First-principles data

Task: estimate the LAK on r2SCAN geometries result for an In atom (bonded to 6 O; 3.91 Å from the defect) at interstitial H (charge -1; as a hydroxyl; nearest metals Ga at 2.4 Å, Ga at 2.5 Å, Ga at 2.5 Å, In at 2.9 Å and Ga at 3.2 Å) in a-In-Ga-O (cation ratio In:Ga = 1:2) (remark: such values missed their lab check, which had only other elements; a learned potential made the glass; metals trap two of the electrons, and in HSE06 such forms are almost never as stable as charge +1).
Answer: quadrupole coupling C_Q of ¹¹⁵In -159 MHz

Q: What does optB88-vdW//rev-vdW-DF2 give for the reaction Mo(CH2CHCH2)4* + H* → Mo(CH2CHCH2)3* + CH3CHCH2* on Mo(110) precovered with 11.4 H per nm² (1.75 nm² cell) (remark: the same calculation in rev-vdW-DF2 missed its lab check on clean surfaces' barriers; the barrier may be too high, as the path starts above the reactants' lowest state; an earlier saddle may be higher)?
A: The activation barrier from the separately adsorbed reactants is 2.13 eV.

Task: estimate the r2SCAN+rVV10 result for a single Zr atom adsorbed at an A-type, square-microfaceted step of Ti(0001) (remark: this method missed its lab check on metal adatoms).
Answer: adsorption energy at the step's foot, from the free atom (negative if bound) -5.807 eV

Q: What does HSE06 give for an O vacancy with 2 N in place of 2 O beside it near the interface of orthorhombic Hf0.5Zr0.5O2(100) on amorphous SiO2 (0.3 Å into the orthorhombic Hf0.5Zr0.5O2 from interface 1) (remark: one site in one model; a metastable level; a nearby site is lower; a lower state of another sort isn't counted; includes a wider rearrangement of the stack; this method missed its lab check)?
A: The transition level above valence band of orthorhombic Hf0.5Zr0.5O2 (+4/+3) is 0.84 eV.

Q: What does r2SCAN molecular dynamics give for the recoil ejection of OH from the surface of hydroxylated monoclinic HfO2(-111), with 2.3 terminal OH, 2.3 bridging OH and 2.3 H2O per nm² (kick along the outward normal to the group OH as a whole, which has 1 O-Hf bond to the surface and whose O lies 0.56 Å below the highest atom, 1.31 nm² cell at 0 K, one trajectory after a recoil of 8.088 eV) (remark: the fragment may still share charge with the slab where its flight was stopped)?
A: The largest displacement in the slab (as the OH comes clear) is 1.58 Å.

Q: What does DD-PBE0 on HSE06 geometries give for Ca on Al's site in α-Al2O3 (R-3c) (charge 0, spin 1/2, about C1 symmetry, nucleus: O with 4 Al at 1.87 to 2.15 Å and 1 O at 2.12 Å, 2.12 Å from the atom with the most spin)?
A: The isotropic ¹⁷O hyperfine coupling a is -67.2 MHz, the axial ¹⁷O hyperfine coupling b (A∥ = a + 2b) is -77.7 MHz, the quadrupole coupling eQVzz/h of ¹⁷O is -8.12 MHz and the net spin on the atom (in its Voronoi cell) is 0.468 electrons.

Task: estimate the harmonic transition-state theory on rev-vdW-DF2 result for MoOCl$_{4}$(a) → MoCl$_{4}$(a) + O(a) on Si-terminated Mo$_{3}$Si(110) predosed to a coverage of 7.4 Cl atoms/nm² (1.35 nm² cell) (remark: this method missed its lab check on clean surfaces' barriers; the layer rearranges into a higher form than its reference, and a lower one may exist; any barrier to entering the layer is left out; may be too fast, as any rise to the separated fragments isn't counted).
Answer: log10 of the reaction probability per collision from the gas (300 °C, if the layer doesn't block it) -7.6

Q: What does RPBE give for a silicon dangling bond with back bonds to two oxygen atoms and one silicon atom near the interface of SiO$_{2}$ with Si$_{0.75}$Ge$_{0.25}$(110) strained to match the silicon lattice (1.4 Å into the amorphous SiO2 from interface 1, total charge 0, reaction: Si-H + NH3 → Si-NH2 + H2) (remark: one path at one site in one model; an end point may not be fully relaxed; more than one step, with one saddle converged; not checked against measurements)?
A: The energy of the transition state relative to the neutral passivated site alone and NH3 in the gas is 1.93 eV.

Task: estimate the optB88-vdW//rev-vdW-DF2 result for CH$_{3}$CH$_{2}$I(ads) → CH$_{3}$CHI(ads) + H(ads) on Rh(111) at a PF$_{3}$ precoverage of 3.0 nm⁻² (1.01 nm² cell) (remark: the same calculation in rev-vdW-DF2 missed its lab check on clean surfaces' barriers; the barrier may be too high, as the path starts above the reactants' lowest state; only an estimate, as no saddle converged; a reactant or product has no intact minimum; the clean surface's value is doubtful; further bonds break past the saddle).
Answer: energy of the transition state less that on the clean surface, both relative to the gas 0.34 eV

Q: What does DD-PBE0 on HSE06 geometries give for the Li$_{\mathrm{Zn}}$–V$_{\mathrm{O}}$ complex in ZnO (charge 0, spin 1/2, about Cs symmetry, nucleus: O with 4 Zn at 1.95 to 1.99 Å, 1.95 Å from the atom with the most spin, mean of 2 alike) (remark: this charge is never the stable one)?
A: The isotropic ¹⁷O hyperfine coupling a is -20.2 MHz, the axial ¹⁷O hyperfine coupling b (A∥ = a + 2b) is -3.78 MHz, the quadrupole coupling eQVzz/h of ¹⁷O is -0.88 MHz and the net spin on the atom (in its Voronoi cell) is 0.024 electrons.

Q: What does RPBE//rev-vdW-DF2 give for the reaction AlH(CH3)2* → AlH(CH3)* + CH3* on Al-terminated RuAl(100) precovered with 5.6 Cl per nm² (1.07 nm² cell) (remark: the barrier may be too high, as the path starts above the reactants' lowest state; the search may have missed a lower arrangement of the layer; no saddle was found on the path)?
A: The energy of the proposed path's top above the adsorbed reactant is 0.75 eV, the energy of the proposed path's top above the separately adsorbed products is 0.83 eV, the energy of the proposed path's top relative to the gas-phase reactant is -0.27 eV and the energy of the proposed path's top less that on the clean surface, both relative to the gas is 0.33 eV.

Q: What does r2SCAN give for an O atom (bonded to 1 In and 2 Ga at 1.83 to 2.12 Å) in amorphous In-Ga-Zn-O (In:Ga:Zn = 4:1:1) (defect-free, quenched sample 5) (remark: such values missed their lab check; a learned potential made the glass)?
A: The quadrupole coupling C_Q of ¹⁷O is 3.88 MHz and the field-gradient asymmetry η is 0.84.

Q: What does binary-encounter-Bethe (BEB) theory on G0W0 levels//ωB97X-D3(BJ) give for gaseous SnCl2(NMe2) (name: dichloro(dimethylamido)tin) (remark: this method missed its lab check)?
A: The peak total electron-impact ionization cross section is 19.9 Å².

Task: estimate the r2SCAN+rVV10 on rescaled rev-vdW-DF2 geometries result for Ir in place of one Zr atom 1.1 Å below the Si-terminated ZrSi2(021) surface (axes c < a < b) (remark: the same calculation in rev-vdW-DF2 missed its lab check on pure metals).
Answer: substitution energy (Ir taken from solid Ir, Zr returned to solid Zr) 1.21 eV and segregation energy (from the like site 4.6 Å deep, negative if this site is favored) -1.77 eV

Task: estimate the DLPNO-CCSD(T)/CBS//B3LYP-D4 plus ωB97M-V/SMD solvation result for the process CH$_{3}$C(O)OOH + GeF(OH)(SiH$_{3}$)$_{2}$ → CH$_{3}$COOH + GeF(OH)(SiH$_{3}$)(OSiH$_{3}$) in the aqueous phase (undissociated molecules at 1 mol/L in pure water, no explicit solvent) (remark: checked against only a few measurements).
Answer: Gibbs energy of reaction at 25 °C -465.1 kJ/mol

Task: estimate the r2SCAN result for germanium on the arsenic sublattice at the B-core 30° Shockley partial dislocation in cubic BAs (#216) (Burgers vector 1/6⟨112⟩, line along ⟨110⟩, glide plane (111), core structure: glide set, with its core atoms paired along the line, one defect per 13.5 Å of line) (remark: this method missed its lab check in Si; only the best place tried, as it's hardly bound or is repelled; the clean dislocation would itself be charged; includes the potential of a charged line, which depends on the cell).
Answer: binding energy to the dislocation (positive if they attract, charge -1) -0.05 eV